vanadium pentoxide in #62
functional: HSE06
calculated band gap: 2.84 eV
experiment: V2O5 (Pmmn): band gap 2.2 eV

BiTiOsO6 in R3, (02-21) surface
functional: r2SCAN
specific surface energy: 0.79 J/m²

IrN3O6 in #148
functional: HSE06
calculated band gap: 3.30 eV

Co4CN5 in #115
functional: r2SCAN
net magnetization: 0.00 μB/atom

PrTh3 in Pm-3m, (110) surface
functional: r2SCAN
workfunction: 3.05 eV

AgAuIn3AsTe4 in C2
functional: r²SCAN+rVV10
remark: with spin-orbit coupling
energy relative to competing phases: 31 meV atom⁻¹

FeAgGeO4 in #82
functional: r²SCAN+U
net magnetization: 0.00 μB/atom

MoCrN2 in #31
functional: r2SCAN
modulus of rigidity (G): 210.9 GPa
elastic modulus (E): 512 GPa